Simulation summary

- Al5N2P2As in Imm2: DFT (PBEsol) conduction-band effective mass 0.38 mₑ
- CaInGaTe₂S₂ in P1: r2SCAN meta-GGA (remark: doubtful) conduction-band effective mass 0.32 mₑ
- RbMg4P2As in P4/mmm: MN15-L conduction-band effective mass 0.40 mₑ
- Mg₂Si₂P₃As in C2: r2SCAN meta-GGA conduction-band effective mass 0.35 mₑ
- ZnCdP₄ in Pc: BEEF-vdW conduction-band effective mass 0.59 mₑ
- FrInTe₂ in P6₃/mmc: DFT (PBEsol) (remark: doubtful) conduction-band effective mass 0.29 mₑ
- Mg₂Cd₂Se₃S in P1: PBEsol+D3(BJ) conduction-band effective mass 0.13 mₑ
- Al₂Si₂O₇ in C2/m: r2SCAN+D4 conduction-band effective mass 0.43 mₑ
- LuSc₂Ga₂N₅ in R3̄m: r2SCAN+D3(BJ) conduction-band effective mass 0.45 mₑ
- HgZnSn₂P₄ in I4̄: DFT (PBEsol) (remark: doubtful: the gap is so narrow that the bands may be inverted) conduction-band effective mass 0.02 mₑ
- Sn2HfF8 in C2/m: HSE06 hybrid DFT (remark: doubtful) conduction-band effective mass 1.03 mₑ
- AlBPSb in P3m1: PBEsol+SOC conduction-band effective mass 0.26 mₑ